Calculated properties

crystal  space group  case  method  remark  result
α-NiMoO4  -  (100) plane strained biaxially by +2.4%  SevenNet-l3i5 (machine-learned potential)  -  E_strained − E_unstrained 7.144 meV per atom; average in-plane stress (tensile positive) 3.708 GPa
ZrNi2Si2  I4/mmm  +2% biaxial strain in the (100) plane  MACE-MPA-0 (machine-learned potential)  -  E_strained − E_unstrained 8.888 meV per atom; average in-plane stress (tensile positive) 4.946 GPa
Tl4SnSe8  R3m  -2.25% uniaxial strain along [0001]  SCAN+rVV10  -  E_strained − E_unstrained 2.545 meV per atom; uniaxial stress (tension positive) -1.227 GPa
Mg2Hg2SSe3  R3m  +0.75% uniaxial strain along [1-100]  PBEsol  -  E_strained − E_unstrained 0.187 meV per atom; uniaxial stress (tension positive) 0.309 GPa
Ta5Nb4  I4/mmm, no. 139  +1.5% axial strain in the [001] direction  PET-MAD-S 1.6 (machine-learned potential)  -  E_strained − E_unstrained 0.597 meV per atom; uniaxial stress (tension positive) 0.780 GPa
W3Au  Pm-3n  +1.6% uniaxial strain along [111], other dimensions held  HSE06  -  E_strained − E_unstrained 3.017 meV per atom; uniaxial stress (tension positive) 3.952 GPa
Ir3Se2Te4  C2/m, no. 12  uniaxial strain ∥ [100]: +1.5%, transverse dimensions constant  PET-OMat-S (machine-learned potential)  -  E_strained − E_unstrained 2.865 meV per atom; uniaxial stress (tension positive) 2.596 GPa
HfFe5  F-43m, no. 216  (001) plane strained biaxially by +1%  PET-OMat-S (machine-learned potential)  -  E_strained − E_unstrained 1.898 meV per atom; average in-plane stress (tensile positive) 2.335 GPa
RuAg2Cu3  P3m1, no. 156  (0001) plane strained biaxially by -1.2%  MACE-MPA-0 (machine-learned potential)  -  E_strained − E_unstrained 3.749 meV per atom; average in-plane stress (tensile positive) -3.583 GPa
PdCu2Al3  P4/mmm, no. 123  (001) plane strained biaxially by -0.8%  EAM (force field)  doubtful: it relaxed to a cell whose proportions differ from the given one's by over 8%  E_strained − E_unstrained 0.556 meV per atom; average in-plane stress (tensile positive) -0.710 GPa
PtSn4  Ccce, no. 68  +1.5% shear, axes [010] and [001]  PET-OMat-S (machine-learned potential)  -  E_strained − E_unstrained 0.367 meV per atom; stress in shear 0.306 GPa
SiO2  P6222  -2.4% uniaxial strain along [0001]  PBEsol  -  E_strained − E_unstrained 2.434 meV per atom; uniaxial stress (tension positive) -2.229 GPa
IrRuZnGa  F-43m, no. 216  (110) plane strained biaxially by +1%  CHGNet 0.3.0 (machine-learned potential)  -  E_strained − E_unstrained 1.432 meV per atom; average in-plane stress (tensile positive) 1.572 GPa
cubic perovskite CsPbCl3  -  (001) plane strained biaxially by -2%  PBEsol  -  E_strained − E_unstrained 7.066 meV per atom; average in-plane stress (tensile positive) -1.495 GPa
tetradymite-type Sb2SeTe2  -  +1.8% shear, axes [1-100] and [0001]  r2SCAN+D3(BJ)  -  E_strained − E_unstrained 0.525 meV per atom; stress in shear 0.288 GPa
Ba2CdAs2  Ibam  +1.5% shear strain between [001] and [010]  MACE-MPA-0 (machine-learned potential)  -  E_strained − E_unstrained 0.283 meV per atom; stress in shear 0.182 GPa
BaCF  C2/m  +3% shear strain between [100] and [010]  r2SCAN  -  E_strained − E_unstrained 1.303 meV per atom; stress in shear 0.636 GPa
C13H10N4Te5  C2, no. 5  (010) plane strained biaxially by -1.5%  PET-OMAD-S+D3(BJ) (machine-learned potential)  doubtful: it relaxed to a cell whose proportions differ from the given one's by over 8%  E_strained − E_unstrained 0.826 meV per atom; average in-plane stress (tensile positive) -0.699 GPa
ilmenite-type ZnSiO3  -  +1.2% axial strain in the [0001] direction  MACE-MPA-0+D3(BJ) (machine-learned potential)  -  E_strained − E_unstrained 1.051 meV per atom; uniaxial stress (tension positive) 3.057 GPa
CeNF  R-3m, no. 166  +3.6% shear, axes [1-100] and [0001]  r2SCAN  -  E_strained − E_unstrained 4.130 meV per atom; stress in shear 2.545 GPa
Mg2SeS  P-4m2, no. 115  -3% axial strain in the [100] direction  PBEsol+D3(BJ)  -  E_strained − E_unstrained 3.302 meV per atom; uniaxial stress (tension positive) -1.467 GPa
Ca3ZnO  Pm-3m, no. 221  (110) plane strained biaxially by +1%  MACE-MPA-0 (machine-learned potential)  -  E_strained − E_unstrained 1.409 meV per atom; average in-plane stress (tensile positive) 0.981 GPa
Cu2InGa4  C2/m  +3% biaxial strain in the (100) plane  PBEsol  doubtful  E_strained − E_unstrained 6.920 meV per atom
FeCo4Ga3  R-3m, no. 166  (0001) plane strained biaxially by -1%  MACE-MPA-0 (machine-learned potential)  -  E_strained − E_unstrained 3.056 meV per atom; average in-plane stress (tensile positive) -4.186 GPa